Computed values

Compound & Space group & Functional & Remark & CBM effective mass [m0] \\
\hline
SrCF & C2/m & mBJ & - & 1.05 \\
Ba2FeH6 & Fm-3m, No. 225 & DFT-HSE06 & - & 1.26 \\
Be2SiCN4 & I212121 & mBJ & - & 0.84 \\
NaBiHf2O6 & Imm2 & DFT-PBEsol & - & 0.62 \\
CaSbAsO6 & P312, No. 149 & DFT-PBEsol & - & 0.41 \\
K2WO2F4 & C2/m, No. 12 & SCAN+rVV10 & doubtful & 6.37 \\
Ag3VS2Te2 & Cmm2, No. 35 & DFT-PBEsol & doubtful & 1.38 \\
AgGa3P2Se2 & P-4m2, No. 115 & DFT-r2SCAN & - & 0.12 \\